DFT results

When an isolated Ga⁰–Cs⁰ atom pair (for the lowest-energy unrestricted determinant found) is calculated with scalar-relativistic r²SCAN, the expectation value of S² (0.7 Å apart) is 2.15, the expectation value of S² (0.8 Å apart) is 2.03, the expectation value of S² (0.9 Å apart) is 2.02, the expectation value of S² (1 Å apart) is 2.02, the expectation value of S² (1.1 Å apart) is 2.02 and the expectation value of S² (1.2 Å apart) is 2.02. We ran r2SCAN meta-GGA on an In atom (bonded to 5 O at 2.06 to 2.40 Å) in amorphous In-Ga-Zn-O (In:Ga:Zn = 2:2:1) (pristine, quenched model 3) (remark: such values missed their lab check, which had only other elements; a learned potential made the glass) and found that its quadrupole coupling C_Q of ¹¹⁵In is -298 MHz and its field-gradient asymmetry η is 0.44. We ran r²SCAN+rVV10 on a 4-atom Ag cluster on bare Si(100), with buckled dimers (p(2×2)) (lowest form found, unreacted with the surface) (remark: this method missed its lab check; may include a change of the surface itself) and found that its binding energy per atom against isolated adatoms (positive if bound) is 0.12 eV and its energy to detach one atom as an isolated adatom is 0.13 eV. When the coincidence interface of Al3Sc(111) with N-terminated TiN(111) (near-coincidence 1:4 cell, rotated through 0°, TiN layer under -3.4% and -3.4% in-plane strain) is calculated with DFT (PBEsol) (remark: not checked against measurements; an idealized interface; the partner is strained, as a thick film wouldn't be), the work of cleaving inside the Al3Sc, leaving its interfacial layer attached is 2.75 J/m². We ran r2SCAN meta-GGA on an H atom (of a hydroxyl; nearest O at 0.972 and 2.10 Å; its O has Zn at 2.04 Å (which has 5 O), In at 2.22 Å (6 O)) at interstitial H (charge +1; as a hydroxyl; nearest metals Zn at 2.5 Å, Ga at 2.6 Å, In at 2.6 Å, Zn at 2.9 Å and In at 3.1 Å) in a-InGaZnO4 cooled at a rate of 270 × 10¹² K/s (remark: such values missed their lab check, which had only other elements; a learned potential made the glass) and found that its quadrupole coupling C_Q of ²H is 0.279 MHz and its field-gradient asymmetry η is 0.04. We ran ωB97X-D3(BJ) on gaseous Rh(acac)(C2H4)⁺ (doublet, cation of: (acetylacetonato)(ethylene)rhodium) and found that its zero-point energy is 4.596 eV. We ran r²SCAN+rVV10 on polar orthorhombic HfO2 (space group Pca2₁) (on a (111) polar-phase template at -3% epitaxial strain, each phase in its own minimum-energy orientation) and found that its effective coordination number of Hf is 6.8, its mean bond length of Hf is 2.109 Å, its effective coordination number of O is 3.4 and its mean bond length of O is 2.108 Å. We ran r²SCAN+rVV10//rev-vdW-DF2 on F atom transfer from adsorbed SiF2N(CH3)2 to the Si-terminated CoSi2(111) surface, leaving SiFN(CH3)2* (remark: the same calculation in rev-vdW-DF2 missed its lab check) and found that its activation barrier from the adsorbed reactant is 0.99 eV. We ran r²SCAN+rVV10 on the reaction Si(OH)(OtBu)3 → Si(OH)(OtBu)2* + OtBu* (Si(OH)(OtBu)3 = tris(tert-butoxy)(hydroxy)silane) on bare Ru(0001) slab (cell footprint 1.01 nm²) (remark: crowded by its periodic images) and found that its Bader charge of the reacting Si atom at the transition state is 2.51 e and its Bader charge of the reacting O atom at the transition state is -1.18 e. When the 6-cation-layer rutile (P42/mnm) SnO2(100) slab in vacuum (clean film held at +2% biaxial lattice strain) is calculated with one-shot HSE06 on r²SCAN+rVV10 orbitals and geometries (remark: this method missed its lab check; the k-mesh can miss a band edge), the ionisation energy (from the bulk band edge, mean of both faces) is 9.20 eV. We ran optB88-vdW//rev-vdW-DF2 on ring-C5 adsorbed on Mo(321) (ring-C5: a ring of bare carbon atoms) (remark: the same calculation in rev-vdW-DF2 missed its lab check) and found that its formation energy (against CH4(g) and H2(g)) is 7.53 eV. When an isolated C⁰–Cs⁰ atom pair (lowest-lying state found, measured from the free-atom dissociation limit) is calculated with scalar-relativistic LDA (remark: not checked against measurements), the interaction energy (1.6 Å apart) is 2.740 eV, the interaction energy (1.8 Å apart) is -0.011 eV, the interaction energy (2 Å apart) is -1.192 eV and the interaction energy (2.2 Å apart) is -2.223 eV. We ran harmonic transition-state theory on rev-vdW-DF2 on the reaction Mo((CH3)3CN)2(N(CH3)2)2* → Mo(CH3C(CH2)(CH3)N)((CH3)3CN)(N(CH3)2)2* + H* on Si-terminated tetragonal MoSi2(112) (remark: this method missed its lab check on barriers) and found that its log10 of the forward rate constant in s⁻¹ (200 °C) is -6.2, its log10 of the forward rate constant in s⁻¹ (300 °C) is -2.9, its log10 of the forward rate constant in s⁻¹ (400 °C) is -0.6, its log10 of the backward rate constant in s⁻¹ (300 °C, per site at unit coverages) is -6.7 and its log10 of the reaction probability per collision from the gas (300 °C) is -0.2. When GaCl3 adsorbed on a full inhibitor layer of (dimethylamino)trimethylsilane (bound by SiMe3(NMe2) + H* → SiC3H9* + C2H7N; 2.7 per nm²), less one molecule per cell, on amorphous Al2O3 with 7.2 OH/nm² (cell footprint 1.11 nm²) is calculated with optB88-vdW//r²SCAN+rVV10 (remark: not checked against measurements; one patch of a glass that a learned potential made; the slab has a lower form), the molecular adsorption energy (negative if bound) is -2.17 eV. When the gas-phase electron-impact dissociative ionization e + AsOI → AsI⁺ + O + 2e is calculated with CCSD(T)//ωB97X-D3(BJ) (remark: not checked against measurements), the thermochemical threshold energy at 0 K is 13.41 eV. We ran a mean-field microkinetic model on rev-vdW-DF2 (worse than guessing on published processes) on Ir deposited on Ir(111) by thermal ALD with the (MeCp)Ir(COD) → O3 → H2 pulsing sequence (doses: 10 Pa for 2 s then 100 Pa for 10 s then 100 Pa for 10 s, with 5 s purges, cod: 1,5-cyclooctadiene) (remark: this model missed its lab check; the model has no sink for the precursor's carbon, so any that stays limits growth; self-limited growth) and found that its net Ir growth per cycle (300 °C) is 0.81 atoms/nm². When the dipolar dissociation (DD) channel e⁻ + CoClBr2 → Br⁻ + [CoClBr]⁺ + e⁻ (gas phase) is calculated with CCSD(T)//ωB97X-D3(BJ) (remark: not checked against measurements; some of this molecule's thresholds have a large triples correction), the thermochemical threshold energy at 0 K is 8.58 eV. We ran r2SCAN meta-GGA on tin at a substitutional gallium site at the extrinsic stacking fault on the (0001) plane in GaN (gallium nitride) (P63mc, #186) (q = +1) and found that its Bader charge of Sn (on the site nearest the fault plane) is 2.03 e, its distance from Sn to its nearest atom (on the site nearest the fault plane) is 2.045 Å, its Bader charge of Sn (far from the fault) is 2.05 e and its distance from Sn to its nearest atom (far from the fault) is 2.043 Å. When C2H4(ads) on CoAl(110) with Al/Co termination is calculated with RPBE//rev-vdW-DF2 (remark: the same calculation in rev-vdW-DF2 missed its lab check on binding energies), the harmonic free energy of adsorption at 10 Pa (200 °C) is 0.62 eV, the harmonic free energy of adsorption at 10 Pa (300 °C) is 0.88 eV and the harmonic free energy of adsorption at 10 Pa (400 °C) is 1.13 eV. We ran HSE06 hybrid DFT on F on O's site in amorphous Ga-Zn oxide (Ga:Zn = 1:1) (at an O site originally bonded to Ga at 1.83 Å, Zn at 1.97 Å, Zn at 2.07 Å, Zn at 2.31 Å, Fermi level at the conduction band minimum, against ½F2 and ½O2) (remark: a learned potential made the glass; not checked against measurements; one site in one model) and found that its formation energy (charge +1) is -0.24 eV and its formation energy (charge -1) is 0.45 eV. When the reaction Si-H* + SiMe3(NMe2) → Si-NMe2* + SiHMe3 (SiMe3(NMe2) = (dimethylamino)trimethylsilane) on low-cristobalite SiO2(101) carrying 4.9 Si-H moieties per nm² (cell footprint 1.63 nm²) is calculated with optB88-vdW//r²SCAN+rVV10 (remark: not checked against measurements), the reaction energy (from the separated reactants to the adsorbed products) is -0.77 eV, the reaction energy (from the separated reactants to the separated products) is -0.31 eV and the desorption energy of the gaseous product is 0.45 eV. We ran a collision-limit estimate on CCSD(T)//PBE0-D3(BJ) on the gas-phase reaction CrO2Br2 → CrO2Br + Br (remark: not checked against measurements; the program warned about an electronic state; a large T1 diagnostic) and found that its log10 of an upper bound on the high-pressure rate constant in s⁻¹ (200 °C) is -9.0, its log10 of an upper bound on the high-pressure rate constant in s⁻¹ (300 °C) is -4.5 and its log10 of an upper bound on the high-pressure rate constant in s⁻¹ (400 °C) is -1.3. We ran RPBE//r²SCAN+rVV10 on initially bare TiN(100), after adsorbing 2.8 O per nm² (0.71 nm² cell) (remark: a rebuilt layer, which a real surface needn't reach) and found that its work function is 5.28 eV and its change in work function from the unmodified surface is 2.65 eV. We ran ωB97X-D3(BJ) on gaseous MoCl(CO)5⁺ (triplet, cation of: pentacarbonylchloromolybdenum) and found that its zero-point energy is 1.127 eV. We ran rev-vdW-DF2 on the reaction SiCl2I* → SiClI* + Cl* on Si-terminated NiSi2(111) and found that its Cl-Si distance in the transition state (breaking bond) is 2.32 Å, its magnitude of the transition state's imaginary frequency (rigid slab) is 78 cm-1, its net Bader charge on the adsorbate in the transition state is -0.29 e and its zero-point correction to the forward barrier is -0.03 eV. When interstitial O2 in a-InGaZnO with In:Ga:Zn = 1:2:1 (located by a void, where at net charge 0 it sits as triplet molecular O2, one end forming a 2.37 Å Zn–O bond and the other O free of metal bonds, electron chemical potential at the CBM, referred to gaseous O2) is calculated with HISS (remark: a learned potential made the glass; not checked against measurements, and a related check on crystals missed; without dispersion; one site in one model; includes a lasting rearrangement of the glass), the formation energy (charge 0) is 1.04 eV, the formation energy (charge -1) is -0.06 eV and the formation energy (charge -2) is -1.22 eV. We ran HSE06-D3(BJ)//r²SCAN+rVV10 on the reaction Ru(C5H5)* + H2 → RuH* + CpH on hydroxylated monoclinic ZrO2(-111), with 4.5 bridging OH per nm², carrying the product of O-H* + RuCp2 → O-Ru(C5H5)* + CpH (cell footprint 1.33 nm²) (remark: not checked against measurements; the precursor's own reaction is doubtful) and found that its reaction energy (from the separated reactants to the adsorbed products) is 0.26 eV, its reaction energy (from the separated reactants to the separated products) is 3.30 eV and its desorption energy of the gaseous product is 3.04 eV. When wurtzite GaN with Y replacing Ga at the 180° domain wall on (10-10) (IDB*-type inversion domain wall (zigzag), defect in the 0 charge state, areal defect density 1/99 Å⁻², flat-wall migration) is calculated with HSE06 on r²SCAN+rVV10 geometries (remark: not checked against measurements), the barrier for the wall to step through the defect (easier direction) is 3.364 eV, the barrier for the wall to step through the defect (harder direction) is 3.580 eV, the highest overall climb for the wall to pass the defect (easier direction) is 3.566 eV, the highest overall climb for the wall to pass the defect (harder direction) is 3.587 eV and the barrier for the same area of wall without the defect is 3.425 eV. When a single Rh adatom at a B step (with a triangular microfacet), with Zn in every second site of its edge, of Rh(111) is calculated with RPBE (remark: the adatom is metastable, as it's lower once it enters or rearranges the surface; the added element's arrangement is assumed), the energy at the step's foot relative to the terrace is -0.709 eV. We ran r2SCAN meta-GGA on tetragonal (P42/nmc) HfO2 with Zr on 75% of the cation sites, with the dopants filling adjacent cation planes in turn, normal to the polar phase's a axis (stress-free, Zr24Hf8O64 cell) (remark: the same calculation in r2SCAN+rVV10 missed its lab check) and found that its energy relative to the polar Pca21 phase is 43.8 meV per formula unit. We ran ωB97M-V/SMD//B3LYP-D4 on the second intermediate species in Si–N bond rupture through attack of OH⁻ on Si(NHSiH3)2F-NHSiH3 (a molecular model of silicon nitride) in aqueous medium (3 further explicit waters, etchant at 1 mol/L, associative path; at this point: adduct) and found that its Si-N Wiberg bond order (bond to the leaving group) is 0.39, its intrinsic atomic orbital charge on the central Si is 1.78 e, its intrinsic atomic orbital charge on the leaving N is -0.95 e and its Si-O Wiberg bond order (new bond) is 0.76. We ran rev-vdW-DF2 on CH2C adsorbed on Ni/Si-terminated NiSi(010) (axes b < a < c) and found that its shortest bond from adsorbate C to surface Si is 1.89 Å, its shortest bond from adsorbate C to surface Ni is 2.15 Å, its C-C bond length within the adsorbate is 1.40 Å and its longest C-H bond length within the adsorbate is 1.10 Å.